DFT results

compound & symmetry & theory & result & experimental value \\
\hline
BaB2S3O13 & Pnma & DFT (r2SCAN) & band gap pressure coefficient 58.7 meV/GPa; calculated band gap volume deformation potential -1.99 eV; calculated derivative of the smallest direct gap with respect to ln V -2.94 eV; bulk modulus (K) 33.8 GPa & - \\
Sr(BrO3)2·H2O & C2/c & DFT (r2SCAN) & band gap pressure coefficient -54.6 meV/GPa; calculated band gap volume deformation potential 1.98 eV; calculated derivative of the smallest direct gap with respect to ln V 1.80 eV; bulk modulus (K) 36.3 GPa & - \\
Sr3MnN3 & Cmcm & DFT (r2SCAN) & band gap pressure coefficient 6.7 meV/GPa; calculated band gap volume deformation potential -0.52 eV; calculated derivative of the smallest direct gap with respect to ln V 0.77 eV; d ln M/d ln V 0.70; bulk modulus (K) 77.2 GPa & - \\
γ-Na2BeF4 & Pnma & DFT (r2SCAN) & band gap pressure coefficient 110 meV/GPa; calculated band gap volume deformation potential -4.62 eV; calculated derivative of the smallest direct gap with respect to ln V -4.62 eV; bulk modulus (K) 42.1 GPa & - \\
FeSeS & P2/m & DFT (r2SCAN) & band gap pressure coefficient 7.3 meV/GPa; calculated band gap volume deformation potential -1.00 eV; calculated derivative of the smallest direct gap with respect to ln V -2.20 eV; bulk modulus (K) 136 GPa & - \\
fresnoite (Ba2TiSi2O8) & - & DFT (r2SCAN) & band gap pressure coefficient 27.6 meV/GPa; calculated band gap volume deformation potential -2.28 eV; calculated derivative of the smallest direct gap with respect to ln V -2.33 eV; bulk modulus (K) 82.6 GPa & bulk modulus = 77.6 GPa (fresnoite, 298 K, adiabatic) \\
RbLuP2O7 & P2_1/c & DFT (r2SCAN) & band gap pressure coefficient 89.7 meV/GPa; calculated band gap volume deformation potential -3.36 eV; calculated derivative of the smallest direct gap with respect to ln V -5.11 eV; bulk modulus (K) 37.5 GPa & - \\
YbBiO4 & P2/c & DFT (r2SCAN) & band gap pressure coefficient -2.0 meV/GPa; calculated band gap volume deformation potential 0.27 eV; calculated derivative of the smallest direct gap with respect to ln V 0.52 eV; d ln M/d ln V 0.03; bulk modulus (K) 134 GPa & - \\
TeSO4 & Ima2 & DFT (r2SCAN) & band gap pressure coefficient 0.9 meV/GPa; calculated band gap volume deformation potential -0.03 eV; calculated derivative of the smallest direct gap with respect to ln V 0.05 eV; bulk modulus (K) 29.4 GPa & - \\
NbF4 & I4/mmm & r2SCAN+rVV10 & band gap pressure coefficient -64.3 meV/GPa; calculated band gap volume deformation potential 2.34 eV; calculated derivative of the smallest direct gap with respect to ln V 1.68 eV; d ln M/d ln V 0.19; bulk modulus (K) 36.4 GPa & - \\
CuMg2AlSe4 & I-42m & DFT (r2SCAN) & band gap pressure coefficient 86.2 meV/GPa; calculated band gap volume deformation potential -5.04 eV; calculated derivative of the smallest direct gap with respect to ln V -5.04 eV; bulk modulus (K) 58.4 GPa & - \\
BaS3 & P21212 & r2SCAN+rVV10 & band gap pressure coefficient -14.0 meV/GPa; calculated band gap volume deformation potential 0.49 eV; calculated derivative of the smallest direct gap with respect to ln V 0.50 eV; bulk modulus (K) 35.3 GPa & - \\
V3O7 & Pmmn & r2SCAN+U+rVV10 & band gap pressure coefficient -17.2 meV/GPa; calculated band gap volume deformation potential 0.85 eV; calculated derivative of the smallest direct gap with respect to ln V 0.79 eV; d ln M/d ln V 0.07; bulk modulus (K) 49.2 GPa & - \\
Nb4VO12 & P1 & r2SCAN+U & band gap pressure coefficient -15.1 meV/GPa; calculated band gap volume deformation potential 1.34 eV; d ln M/d ln V 0.28; bulk modulus (K) 88.2 GPa & - \\
Cs2SnGe3O9 & P6_3/m & DFT (r2SCAN) & band gap pressure coefficient 91.2 meV/GPa; calculated band gap volume deformation potential -6.58 eV; calculated derivative of the smallest direct gap with respect to ln V -6.67 eV; bulk modulus (K) 72.2 GPa & - \\
Ca2ZnPN & P2_1/m & DFT (r2SCAN) & band gap pressure coefficient -14.2 meV/GPa; calculated band gap volume deformation potential 0.96 eV; calculated derivative of the smallest direct gap with respect to ln V 0.79 eV; bulk modulus (K) 67.7 GPa & - \\